When a (11$\bar{2}$0)-oriented surface of rhombohedral iron palladium (FePd) in #166 (6.8 Å slab) is calculated with DFT (PBE), the work function is 4.4 eV.
We ran DFT (PBEsol) on the (10-10) surface of Co2NiSi6 in P-3m1 (6.5 Å film) and found that its surface energy is 2.1 J/m2.
When cubic SrCaOsH$_{6}$ in #216 is calculated with PW91, the bulk modulus is 55 GPa.
When the $\mathrm{Sb_{Se}}$ defect (next to 3 Ga) in trigonal TlGaSSe in #156 (1-in-8 replacement) is calculated with vdW-DF-cx (remark: doubtful: it includes the strain energy of another functional's geometry), the substitution energy is 1.7 eV.
We ran r2SCAN meta-GGA on Cd2SSe in R-3m and found that its lattice constant a is 3.946 Å and its lattice constant c is 19.33 Å.
We ran optB88-vdW on the neutral $\mathrm{v_{Se}}$ defect (next to 3 Nb) in hexagonal NbWSe$_{4}$ in #187 (supercell size: 24 atoms) and found that its density of states within about 0.4 eV of the Fermi level is 0.251 states/eV per atom.
When monoclinic lanthanum lutetium oxide (LaLuO$_{3}$) in #11 is calculated with DFT (PBEsol), the lattice constant a is 5.798 Å, the lattice constant b is 3.729 Å, the lattice constant c is 6.566 Å, the density is 8.466 g/cm³, the mean distance to the nearest neighbour is 2.238 Å and the β of the conventional cell is 90.70 °.
When tetragonal hafnium titanate (HfTiO$_{4}$) in #119 is calculated with DFT (PBE) (remark: doubtful: it includes the strain energy of another functional's geometry), the energy of mixing from TiO2 and HfO2 in the I41/amd structure is 28.60 meV/atom.
We ran DFT-LDA on monoclinic TiSnSe$_{4}$ in #10 and found that its density of states within about 0.2 eV of the Fermi level is 0.312 states/eV per atom, its shear modulus (Hill average) is 18.54 GPa and its Young's modulus (Hill average) is 48.39 GPa.
When B2 ScAg is calculated with revTPSS (remark: doubtful: the average over energy may be far from the value at the Fermi level itself, and can even change the other way), the density of states within about 0.4 eV of the Fermi level is 0.952 states/eV per atom.
We ran DFT (PBEsol) on a (10-10) film of TaN (about 8 Å thick, with W for the outermost Ta) and found that its mean distance to the nearest neighbour is 2.059 Å, its height between the outermost atoms is 5.521 Å and its distance from a replaced site to the nearest atom of the rest of the film is 2.033 Å.
We ran DFT (PBEsol) on a MnP-type platinum monogermanide(001) slab in #62 (12.2 Å slab) and found that its mean distance to the nearest neighbour is 2.483 Å, its distance between the film's outermost nuclei is 11.30 Å and its shortest distance between two atoms is 2.445 Å.